According to LDA (VWN), Hf2ZrTiN4 (space group Pmmm) has a density of states within about 0.2 eV of the Fermi level of 0.365 states/eV per atom.

According to r2SCAN, ScMnPt2 (space group P4/mmm) (-2.4% biaxial strain in the (001) plane) has a density of states within about 0.2 eV of the Fermi level of 0.259 states/eV per atom, a mean Fermi velocity of 6.162 10⁵ m/s, a spin polarisation near the Fermi level of -60.84 % and a largest spin moment on one atom of 3.951 μB.